## C* on Mo(111), C coverage 1.9 atoms/nm², lowest-energy site
rev-vdW-DF2 results
lowest of three vibrational eigenfrequencies with only the C atom free to move: 357 cm⁻¹
intermediate frequency among the three frozen-host vibrational modes of the carbon atom: 483 cm⁻¹
highest of the three C normal-mode frequencies in a rigid host: 499 cm⁻¹

## single C atom inserted into amorphous Mo2C, in one cell, at the highest saddle of the easiest endless path, with nearby atoms C 1.41, Mo 2.02, Mo 2.11, Mo 2.22, Mo 2.32, Mo 2.46 Å away
r2SCAN meta-GGA results
remark: a learned potential made the glass; no mode is imaginary here, as the unstable one also moves the host
vibration frequency of the softest of the three carbon modes in a static host: 361 cm⁻¹
partial-Hessian vibrational frequency (only the C atom displaced, middle of three modes): 573 cm⁻¹
highest of the three normal-mode frequencies of carbon in a rigid host: 986 cm⁻¹